DFT results

r2SCAN+rVV10, with independent particles gives Er5Al (space group P-62m) a k (film, λ = 365 nm) of 2.95 and a film n at 365 nm of 1.82.